First-principles data

We ran rigid-ion Morse (force field) on orthorhombic SnGeO4 in Cmmm, no. 65 and found that its volume per atom is 10.6 A^3/atom.